Calculated properties

- alpha-Al2O3 (R-3c), interstitial Ir, charge 0, spin 1/2, about C1 symmetry, nucleus: Ir with 5 O at 2.01 to 2.48 Å and 1 Al at 2.18 Å, part of the defect and with the most spin: hybrid DFT (HSE06) (remark: transition-metal guests' couplings missed their lab check; this charge is never the stable one; much of the isotropic part may be the PAW potential's error; the PAW potential made test molecules' isotropic parts too large; the orbital term is left out, and may be large; the isotropic part lacks core polarization; in a test radical the isotropic part was over 25% off the all-electron value) ¹⁹³Ir isotropic hyperfine coupling constant A_iso -200 MHz
- monoclinic ZrO2 (No. 14), Ir-for-Zr substitution, charge 0, spin 1/2, about C1 symmetry, nucleus: Ir with 6 O at 1.94 to 2.12 Å, part of the defect and with the most spin: hybrid DFT (HSE06) (remark: transition-metal guests' couplings missed their lab check; much of the isotropic part may be the PAW potential's error; the PAW potential made test molecules' isotropic parts too large; the orbital term is left out, and may be large; the isotropic part lacks core polarization; in a test radical the isotropic part was over 25% off the all-electron value) ¹⁹³Ir isotropic hyperfine coupling constant A_iso -57.6 MHz
- wurtzite GaN (P63mc), Ir on Ga's site, charge +1, spin 1/2, about Cs symmetry, nucleus: Ir with 4 N at 1.97 to 2.00 Å, part of the defect and with the most spin: hybrid DFT (HSE06) (remark: transition-metal guests' couplings missed their lab check; much of the isotropic part may be the PAW potential's error; the PAW potential made test molecules' isotropic parts too large; the orbital term is left out, and may be large; the isotropic part lacks core polarization; in a test radical the isotropic part was over 25% off the all-electron value) ¹⁹³Ir isotropic hyperfine coupling constant A_iso -69.0 MHz
- bixbyite In2O3 (Ia-3), Ir on In's site, charge +2, spin 1, on the In site with 6 O at a mean 2.18 Å, about Ci symmetry, nucleus: Ir with 6 O at 1.90 to 2.02 Å, part of the defect and with the most spin: DD-PBE0 on HSE06 geometries (remark: transition-metal guests' couplings missed their lab check; much of the isotropic part may be the PAW potential's error; the PAW potential made test molecules' isotropic parts too large; the orbital term is left out, and may be large; the isotropic part lacks core polarization) ¹⁹³Ir isotropic hyperfine coupling constant A_iso -76.4 MHz
- baddeleyite-type HfO2, Ir-for-Hf substitution, charge 0, spin 1/2, about C1 symmetry, nucleus: Ir with 6 O at 1.94 to 2.13 Å, part of the defect and with the most spin: PBEsol on HSE06 geometries (remark: transition-metal guests' couplings missed their lab check; much of the isotropic part may be the PAW potential's error; the PAW potential made test molecules' isotropic parts too large; the orbital term is left out, and may be large; the isotropic part lacks core polarization) ¹⁹³Ir isotropic hyperfine coupling constant A_iso -24.3 MHz